RPBE//rev-vdW-DF2 run on CH2C(C)CHO(ads) on Ru(10-15) (remark: the same calculation in rev-vdW-DF2 missed its lab check) finished: formation energy (against CH4(g), H2O(g) and H2(g)) = 4.91 eV
r2SCAN+rVV10//rev-vdW-DF2 run on Al(N(CH3)2) adsorbed on Mo(110) (remark: the same calculation in rev-vdW-DF2 missed its lab check) finished: formation energy (against Al(s), CH4(g), NH3(g) and H2(g)) = 0.33 eV
optB88-vdW//rev-vdW-DF2 run on Si-precovered Rh(111) slab (15.9 Si atoms/nm²) with adsorbed Rh(acac)2, 1.57 nm² cell, acac: acetylacetonate (remark: the same calculation in rev-vdW-DF2 missed its lab check on clean surfaces) finished: formation energy (against Rh(s), CH4(g), H2O(g) and H2(g)) = 7.83 eV
optB88-vdW//rev-vdW-DF2 run on Ir(CH2CCH2)(CO)3(ads) on Ir(111) (remark: the same calculation in rev-vdW-DF2 missed its lab check; some starts fell apart, so it may be short-lived) finished: formation energy (against Ir(s), CH4(g), H2O(g) and H2(g)) = 5.82 eV
RPBE//rev-vdW-DF2 run on CH3NH surface species on a RuAl(100) slab with aluminum termination (remark: the same calculation in rev-vdW-DF2 missed its lab check) finished: formation energy (against CH4(g), NH3(g) and H2(g)) = 0.46 eV
HSE06 (relaxed in HSE06) run on Cl_O in low-density a-InGaZnO4 (5.24 g/cm³), at an O site originally bonded to Ga at 1.84 Å, Ga at 1.84 Å, Zn at 2.04 Å, Fermi level at the conduction band minimum, against ½Cl2 and ½O2 (remark: a learned potential made the glass; not checked against measurements; one site in one model) finished: formation energy (charge +1) = 1.95 eV, formation energy (charge -1) = 3.36 eV
RPBE//rev-vdW-DF2 run on CHC(CH)NCH surface species on a CoSi2(111) slab with silicon termination (remark: the same calculation in rev-vdW-DF2 missed its lab check) finished: formation energy (against CH4(g), NH3(g) and H2(g)) = 7.46 eV